We ran DFT (LDA) on a neutral Al-site vacancy (V_Al) (14-fold site) in MnCo2Al3 in P4/mmm, No. 123 (24-atom supercell) and found that its density of states within about 0.4 eV of the Fermi level is 0.582 states/eV per atom, its spin polarisation near the Fermi level is -22.03 %, its net spin moment of the cell is 8.501 μB and its largest spin moment on one atom is 2.129 μB.
We ran hybrid DFT (HSE06) on Ti replacing Hf (Ti_Hf) (6-fold site) in Hf2Rh in Fd-3m, No. 227 (substituted fraction x = 1/16) and found that its density of states within about 0.4 eV of the Fermi level is 0.640 states/eV per atom.
When Sr4Pt2Au in R-3m, No. 166 is calculated with DFT (r2SCAN), the density of states within about 0.4 eV of the Fermi level is 0.519 states/eV per atom.
When Ba replacing La (Ba_La) (next to 1 Bi, 3 Sb and 2 Te) in La6BiSb3Te2 in P-1, No. 2 (substituted fraction x = 1/18) is calculated with DFT (r2SCAN), the density of states within about 0.4 eV of the Fermi level is 0.358 states/eV per atom.
When Sc replacing Zr (Sc_Zr) (site 1 of 3) in Zr5P2Se4 in C2/m, No. 12 (substituted fraction x = 1/15) is calculated with HSE06+D3(BJ), the density of states within about 0.4 eV of the Fermi level is 0.270 states/eV per atom.
When Pb replacing In (Pb_In) (6-fold site) in MgSnIn4S8 in R3m, No. 160 (substituted fraction x = 1/8) is calculated with r2SCAN+rVV10, the density of states within about 0.4 eV of the Fermi level is 0.138 states/eV per atom.
We ran vdW-DF-cx on Ta replacing W (Ta_W) (site 1 of 3) in NbW3Se6Te2 in Pm, No. 6 (substituted fraction x = 1/6) and found that its density of states within about 0.4 eV of the Fermi level is 0.469 states/eV per atom.
We ran DFT-PBEsol on Sr2Ir4InGe3 in C222, No. 21 and found that its density of states within about 0.4 eV of the Fermi level is 0.441 states/eV per atom.
When a neutral Pt-site vacancy (V_Pt) in Ru3PtGa4 in R-3m, No. 166 (32-atom supercell) is calculated with DFT (r2SCAN), the density of states within about 0.4 eV of the Fermi level is 0.379 states/eV per atom.
When Li replacing Ni (Li_Ni) in HfNi2Si2 in I4/mmm, No. 139 (substituted fraction x = 1/10) is calculated with DFT (r2SCAN), the density of states within about 0.4 eV of the Fermi level is 0.462 states/eV per atom.
We ran hybrid DFT (HSE06) on a neutral O interstitial in SrRh2O6 in P-31m (27-atom cell) and found that its density of states within about 0.4 eV of the Fermi level is 0.066 states/eV per atom, its spin polarisation near the Fermi level is -90.96 %, its net spin moment of the cell is 10 μB and its largest spin moment on one atom is 0.982 μB.
When Hf3Co3Ga in Cmcm, No. 63 is calculated with HISS, the density of states within about 0.4 eV of the Fermi level is 0.457 states/eV per atom.
We ran hybrid DFT (HSE06) on a neutral S-site vacancy (V_S) in a sheet of RuS (36-atom supercell) and found that its density of states within about 0.4 eV of the Fermi level is 0.298 states/eV per atom.
We ran vdW-DF-cx on a neutral Cu vacancy (6-fold site) in CaCu2Zn2 in I4/mmm (30-atom cell) and found that its density of states within about 0.4 eV of the Fermi level is 0.453 states/eV per atom.
We ran MS-B86bl on LaYGaAl in F-43m, No. 216 and found that its density of states within about 0.4 eV of the Fermi level is 0.471 states/eV per atom.
We ran v2-sregTM on a neutral Fe-on-Zn antisite in TiFe4Zn in F-43m (24-atom cell) (remark: doubtful) and found that its density of states within about 0.4 eV of the Fermi level is 0.751 states/eV per atom, its spin polarisation near the Fermi level is -18.56 %, its net spin moment of the cell is 29.86 μB and its largest spin moment on one atom is 2.945 μB.
When CaRuCoSi2 in I-4m2, No. 119 is calculated with DFT (r2SCAN), the density of states within about 0.4 eV of the Fermi level is 0.470 states/eV per atom.
When Bi replacing Te (Bi_Te) in AgTeF6 in P-31c, No. 163 (substituted fraction x = 1/4) is calculated with DFT (LDA), the density of states within about 0.4 eV of the Fermi level is 0.186 states/eV per atom.
We ran vdW-DF on Hf3Zn3N in Fd-3m and found that its density of states within about 0.4 eV of the Fermi level is 0.595 states/eV per atom.
When Y4Rh3Pd in P4/mmm, No. 123 is calculated with optB88-vdW, the density of states within about 0.4 eV of the Fermi level is 0.523 states/eV per atom.
When Ru replacing Fe (Ru_Fe) (next to 4 Cr and 4 Fe) in VCrFe2 in F-43m, No. 216 (6.25% Ru-doped) is calculated with DFT (r2SCAN) (remark: doubtful), the density of states within about 0.4 eV of the Fermi level is 0.960 states/eV per atom, the spin polarisation near the Fermi level is 37.60 %, the net spin moment of the cell is 30.06 μB and the largest spin moment on one atom is 2.478 μB.
We ran DFT-PBEsol on La replacing Sr (La_Sr) in Sr2CuO3 in Immm, No. 71 (substituted fraction x = 1/10) and found that its density of states within about 0.4 eV of the Fermi level is 0.171 states/eV per atom.
We ran DFT-PBEsol on Cu substituting for Co (3-fold site) in Mn2Co21B6 in Fm-3m (1 in 21) and found that its density of states within about 0.4 eV of the Fermi level is 1.148 states/eV per atom, its spin polarisation near the Fermi level is -20.77 %, its net spin moment of the cell is 24.37 μB and its largest spin moment on one atom is 2.792 μB.
We ran HSEsol on Hf substituting for Ta in TaNbRu6 in I4/mmm (1 in 4) and found that its density of states within about 0.4 eV of the Fermi level is 0.895 states/eV per atom.
When Ag replacing Ga (Ag_Ga) in L21 FeCo2Ga (substituted fraction x = 1/8) is calculated with r2SCAN+rVV10, the density of states within about 0.4 eV of the Fermi level is 0.451 states/eV per atom, the spin polarisation near the Fermi level is -25.73 %, the net spin moment of the cell is 43.61 μB and the largest spin moment on one atom is 2.989 μB.
We ran DFT-PBEsol on NbMo2N3 in P6_322, No. 182 and found that its density of states within about 0.4 eV of the Fermi level is 0.439 states/eV per atom, its shear modulus (Hill average) is 219.7 GPa, its Young's modulus (Hill average) is 548.7 GPa, its highest zone-centre vibration of the computed cell is 623.6 cm⁻¹, its Poisson's ratio (Hill average) is 0.249 and its longitudinal speed of sound in a polycrystal is 8.545 km/s.
When Ca4Ir (001) in I4_1/amd, No. 141 (6.1 Å thick) is calculated with DFT-PBEsol, the density of states within about 0.4 eV of the Fermi level is 0.684 states/eV per atom.
We ran DFT (r2SCAN) on a neutral Cu vacancy in Pd5Au2Cu in Pbam (32-atom cell) and found that its density of states within about 0.4 eV of the Fermi level is 1.037 states/eV per atom.
We ran hybrid DFT (HSE06) on a neutral Ge-site vacancy (V_Ge) (next to 5 Ge, 3 Mo and 2 Ti) in TiMoGe4 in C2/m, No. 12 (36-atom supercell) and found that its density of states within about 0.4 eV of the Fermi level is 0.352 states/eV per atom.
We ran DFT (r2SCAN) on Mg replacing Sn (Mg_Sn) in fluorite-type PtSn2 in Fm-3m, No. 225 (substituted fraction x = 1/16) and found that its density of states within about 0.4 eV of the Fermi level is 0.281 states/eV per atom.
We ran DFT-PBEsol on Mn substituting for Mo in Mo2GaC MAX phase in P63/mmc (1 in 16) and found that its density of states within about 0.4 eV of the Fermi level is 0.578 states/eV per atom, its spin polarisation near the Fermi level is -0.74 %, its net spin moment of the cell is 2.331 μB and its largest spin moment on one atom is 2.099 μB.
When a neutral B interstitial (B_i) in Pd5HgAs in P4/mmm, No. 123 (28-atom supercell) is calculated with hybrid DFT (HSE06), the density of states within about 0.4 eV of the Fermi level is 0.196 states/eV per atom.